First-principles data

| compound | system | method | remark | result |
|---|---|---|---|---|
| W diffusion along the Σ19 (116)[1-10] symmetric tilt grain boundary in bcc Mo | - | PBEsol | the same calculation in r2SCAN missed its lab check; may depend on the cell's width | migration barrier of the pair of substitutional W and a vacancy on Mo sites (along [1-10]) 1.18 eV |
| bare (0001) β-Si₃N₄ | surface N atom (bonded to 2 Si, and to Al of the adsorbate; 0.2 Å below the adsorbate-free surface's top heavy atom) beside intact adsorbed AlEt3, surface coverage 0.67 nm⁻² | HSE06 ΔSCF on r²SCAN+rVV10 geometries | its lab check passed, but had no case like this; the surface is metastable, as it has a lower form; at best metastable, as a reacted form is lower | core-level N 1s binding energy (from the vacuum level of the adsorbate-free surface, calibrated to one measured line) 403.02 eV; core-level N 1s binding-energy shift (relative to the substrate's own line) 0.36 eV |
| a-InGaZnO₄ obtained at a quenching rate of 3 K ps⁻¹ | O atom (bonded to 1 In, 1 Ga and 1 Zn; 3.67 Å from the defect) at an O vacancy with one H 2.3 Å away (charge -1; as H on metal; the missing O was bonded to 2 In and 1 Ga; the metals nearest to the vacant site are Ga at 1.4 Å, In at 1.8 Å, In at 2.2 Å, Ga at 3.3 Å and Zn at 3.5 Å) | r2SCAN | not checked against measurements; a learned potential made the glass; metals trap two of the electrons, and in HSE06 such forms are almost never as stable as charge +1; without the cell's charged background, about 0.2 eV higher per unit of positive charge; with the core hole its sign may differ | initial-state O 1s binding-energy shift (relative to its element's mean in the defect-free film) -0.22 eV; initial-state O 1s binding-energy shift (relative to the same atom without the defect) 0.02 eV |
| a single Sb adatom at an A step (with a square microfacet) of Al(111) | - | r²SCAN+rVV10 | this method missed its lab check on barriers | hopping barrier on the upper terrace 0.213 eV; hopping barrier along the step's foot 0.405 eV; barrier for descending the step by a hop, from its upper edge 0.512 eV; Ehrlich-Schwoebel barrier by a hop (descent saddle less terrace saddle) 0.266 eV; barrier for descending the step by exchange, from its upper edge 0.502 eV; Ehrlich-Schwoebel barrier by exchange (descent saddle less terrace saddle) 0.256 eV |